Computed values

Si, Na_Si defect by DD-RSH-CAM => zero phonon line (electron capture at charge +1) 0.66 eV, relaxation energy (electron capture at charge +1) 0.05 eV, emission peak if radiative (electron capture at charge +1) 0.61 eV, emission width at 300 K (electron capture at charge +1) 0.12 eV